At the MACE-MPA-0 (machine-learned potential) level, Co2Ni6Pd3Pt (Pmm2) shows an energy of formation of 0.03 eV per atom. According to PBEsol, FeNbO6Pb2 (Pmm2) (moments aligned ferromagnetically) has an energy of formation of -1.74 eV per atom.